Computed values

With vdW-DF-C09, we obtain for LuInSc2Tl4Se8 (C2/m) (remark: doubtful: it includes the strain energy of another functional's geometry) an energy of mixing from LuScTl2Se4 and InScTl2Se4 in the P2/m structure of 5.797 meV/atom.